Calculated properties

At the harmonic transition-state theory on RPBE//rev-vdW-DF2 level, CH<sub>3</sub>N(C)CH(O)CHN(C)CH<sub>3</sub>* → CH<sub>3</sub>N(C)CHCHO* + CH<sub>3</sub>NC* on Co(0001) shows a log10 of the forward rate constant in s⁻¹ (200 °C) of 13.0, a log10 of the forward rate constant in s⁻¹ (300 °C) of 13.1, a log10 of the forward rate constant in s⁻¹ (400 °C) of 13.1 and a log10 of the backward rate constant in s⁻¹ (300 °C, per site at unit coverages) of 1.6.
According to DD-PBE0 on HSE06 geometries, a Zn–Co defect pair (Zn<sub>Si</sub>–Co<sub>i</sub>) in elemental silicon-I (charge -1, spin 1, about C3v symmetry, nucleus: Zn with 4 Si at 2.30 to 2.43 Å and 1 Co at 2.40 Å, part of the defect, 2.4 Å from the atom with the most spin) (remark: the isotropic part lacks core polarization) has an isotropic ⁶⁷Zn hyperfine coupling a of -4.37 MHz and an axial ⁶⁷Zn hyperfine coupling b (A∥ = a + 2b) of -1.80 MHz.
According to optB88-vdW//rev-vdW-DF2, *SiCl<sub>2</sub>CH<sub>3</sub> → *CH<sub>3</sub> + *SiCl<sub>2</sub> on the Si-terminated (110) facet of Mo<sub>5</sub>Si<sub>3</sub> (remark: the same calculation in rev-vdW-DF2 missed its lab check) has an activation barrier from the adsorbed reactant of 1.27 eV.
At the LDA level, wurtzite GaN co-doped with Zn (8.33% of cation sites) and Hf (8.33% of cation sites) ((0001) layer under equibiaxial strain of +2%, one Ga<sub>40</sub>Zn<sub>4</sub>Hf<sub>4</sub>N<sub>48</sub> special quasi-random cell, domain-wall-free polarity inversion through the h-BN-like layered structure) (remark: not checked against measurements) shows a switching barrier of 356.8 meV per formula unit, an energy of the reversed state relative to the start, with the dopants left in place of -1.6 meV per formula unit and a spontaneous polarization (half the charge switched along c) of 121.0 μC/cm².
At the r2SCAN+rVV10 level, a parallel bilayer of MgI2 with its upper layer shifted 1/6 of the cell's long diagonal from AbC CaB stacking (sites lettered from the bottom, anions in capitals, AbC AbC is at 1/3) (remark: not checked against measurements) shows an energy relative to AbC AbC stacking of 40.63 meV per unit cell and an interlayer spacing between the facing atomic planes of 3.989 Å.
According to binary-encounter-Bethe (BEB) theory on Hartree-Fock orbitals with an ωB97M-V threshold, gaseous VBr3 (name: vanadium tribromide) (remark: not checked against measurements; its ionization threshold is unsure) has a total electron-impact ionization cross section at 10 eV of 0.0284 Å² and a total electron-impact ionization cross section at 12 eV of 0.266 Å².
At the HSE06-D3(BJ)//r2SCAN+rVV10 level, the reaction O-H* + VOCl3 → O-VCl3(OH)* (addition across a double bond) on α-cristobalite SiO<sub>2</sub>(101) surface with a single-silanol density of 4.9 nm⁻² (surface cell area 1.63 nm²) (remark: not checked against measurements) shows an adsorption energy before reaction (negative if bound) of -0.56 eV and a reaction energy (from the separated reactants to the product) of -0.11 eV.
According to a mean-field microkinetic model on rev-vdW-DF2 (worse than guessing on published processes), thermal ALD of Mo on Mo(110) from MoCp2Cl2, then H2O (doses: 10 Pa for 2 s then 100 Pa for 10 s, with 5 s purges) (remark: this model missed its lab check; the precursor already loosens a ligand as it lands; the model has no sink for the precursor's carbon, so any that stays limits growth; saturation is unsure, as dense layers rebuild the surface; no growth of Mo, with solid MoO2 favoured; that may be false, as this functional puts deposition too far uphill) has a net Mo growth per cycle (400 °C) of 0.00 atoms/nm².
At the r2SCAN level, an H atom (neighbours Zn at 1.79 Å (which has 3 O), Zn at 1.82 Å (3 O), Zn at 2.00 Å (3 O); nearest O at 2.69 and 2.77 Å) at an O vacancy holding one H (charge -1; as H on metal; the missing O was bonded to 1 In and 3 Zn; nearest metals Zn at 1.8 Å, Zn at 2.0 Å, Zn at 2.2 Å, In at 2.7 Å and Zn at 3.0 Å) in amorphous In-Zn-O with In:Zn = 1:5 (remark: such values missed their lab check, which had only other elements; a learned potential made the glass; it may ionize in a larger cell; metals trap two of the electrons, and in HSE06 such forms are almost never as stable as charge +1; includes a lasting rearrangement of the glass) shows a quadrupole coupling C_Q of ²H of -0.031 MHz and a field-gradient asymmetry η of 0.18.
According to DD-RSH-CAM, Ge on Zn's site in zinc-blende ZnS (F-43m) (remark: a charge may not be stable) has a zero phonon line (hole capture at charge +1) of 2.18 eV, a relaxation energy (hole capture at charge +1) of 0.81 eV, a mean phonon energy (hole capture at charge +1) of 37 meV, a lower bound on the Huang Rhys factor (hole capture at charge +1) of 22.1, a classical barrier to nonradiative capture (hole capture at charge +1) of 0.58 eV and an emission peak if radiative (hole capture at charge +1) of 1.37 eV.
At the rev-vdW-DF2 level, Ru(hfac)2(CO)2 adsorbed on Ru(0001) precovered with 5.0 H per nm² (1.59 nm² cell, hfac: hexafluoroacetylacetonate) (remark: this method missed its lab check on clean surfaces; the search may have missed a lower arrangement of the layer) shows an adsorption energy (negative if bound) of -3.08 eV and a change in adsorption energy from the clean surface (positive if weaker) of 0.26 eV.
At the HSE06 level, Sn on P's site in Ga3AlP4 (P-43m) (an ordered alloy, with the pure elements as reservoirs) (remark: not checked against measurements) shows a formation energy with Fermi level in mid gap of 2.62 eV, a most stable charge with Fermi level in mid gap of -1 e, a formation energy with Fermi level at valence band top (charge +1) of 2.64 eV, a formation energy with Fermi level at valence band top (charge 0) of 3.03 eV and a formation energy with Fermi level at valence band top (charge -1) of 3.77 eV.